First-principles data

Calculations on the gas-phase reaction Cd(OEt)2 → Cd(OH)(OEt) + C2H4 with CCSD(T)//PBE0-D3(BJ) (remark: not checked against measurements) yield a reaction enthalpy at 298 K of 47.8 kJ/mol. With r²SCAN-D4//ωB97X-D3(BJ), we obtain for the gas-phase oxidative addition IrCl(CO)2 + Si2H6 → Ir(SiH3)2Cl(CO)2 (remark: the same calculation in ωB97M-V missed its lab check on transition metals' reaction enthalpies) a reaction enthalpy at 298 K of -146.5 kJ/mol.